## clean Mo(110), band of the C-H stretch of CH bonded to two C and two Mo (the higher in wavenumber of 2 such; one mode per cell) at the reacting site after the step C5H5* → C5H4* + H* (earlier: Cp is adsorbed alone), lateral cell size 1.1 nm²
r²SCAN+rVV10 results
remark: not checked against measurements; the product may have lower forms
IR band intensity per simulation cell (electric field along the surface normal): 0.0 km/mol

## α-cristobalite SiO2(101) with 4.9 single silanols per nm², band of the O-H stretch of hydrogen-bonded OH bonded to Hf and Si (one mode per cell) at the reacting site before the step O-HfCl3* + tBuOH → O-HfCl2(OtBu)* + HCl (earlier: HfCl4 binds at O-H and loses Cl as HCl), 1.6 nm² cell
DFT-PBEsol results
remark: not checked against measurements
IR band intensity per simulation cell (electric field along the surface normal): 4.1 km/mol

## a-InGaZnO4 (6.9 OH/nm²), band of the bend of OH bonded to two Zn (mixed with the bend of OH bonded to Ga; the higher in wavenumber of 2 such; one mode per cell) at the reacting site before the step O-H* + O-SiH3* → (O)2SiH2* + H2 (earlier: SiH3(NiPr2) binds at O-H and loses NiPr2 as HNiPr2), lateral cell size 1.2 nm²
DFT-PBEsol results
remark: not checked against measurements; one small patch, and a learned potential made the glass; rough, from few k-points
total in-plane IR intensity per cell (both components added): 350 km/mol

## hydroxylated monoclinic HfO2(001) slab carrying 7.6 bridging OH groups per square nanometer, band of the O-H stretch of hydrogen-bonded OH bonded to two Hf (4 modes per cell), lateral cell size 1.1 nm²
r²SCAN+rVV10 results
remark: not checked against measurements
IR band intensity per simulation cell (electric field along the surface normal): 16 km/mol

## β-phase Si3N4 (0001) surface with areal densities of 6.0 NH2/nm² and 6.0 NH/nm², band of the rock of NH2 bonded to Si (mixed with the motion of the slab's own bonds; 7 modes per cell) at the reacting site before the step N-H* + MoF6 → N-MoF5* + HF, lateral cell size 1.5 nm²
r²SCAN+rVV10 results
remark: not checked against measurements; other bonds also changed, which the equation doesn't show
IR band intensity per simulation cell (electric field along the surface normal): 13 km/mol

## H-passivated Si(100)-2×1 surface made up of H–Si–Si–H dimers, band of the antisymmetric Si-C stretch of CH3 bonded to Si (mixed with the rock of CH3 bonded to Si; 2 modes per cell) at the reacting site after the step Si-H* + SiMe3(NMe2) → Si-SiMe3* + HNMe2, lateral cell size 1.2 nm²
DFT-PBEsol results
remark: not checked against measurements; the product may have lower forms
IR band intensity per simulation cell (electric field along the surface normal): 0.1 km/mol

## clean Cu(111), band of the Mo-O stretch of O bonded to Mo (one mode per cell) at the reacting site after the step MoOCl4 → MoOCl3* + Cl*, lateral cell size 0.9 nm²
DFT-PBEsol results
remark: not checked against measurements; the product may have lower forms
IR band intensity per simulation cell (electric field along the surface normal): 24 km/mol

## clean Ru(0001), band of the antisymmetric Ru-N stretch of NH bonded to three Ru (2 modes per cell) at the reacting site after the step NH2* → NH* + H* (earlier: NH2 is adsorbed alone), lateral cell size 1.0 nm²
rev-vdW-DF2 results
remark: not checked against measurements; the product may have lower forms
IR band intensity per simulation cell (electric field along the surface normal): 0.0 km/mol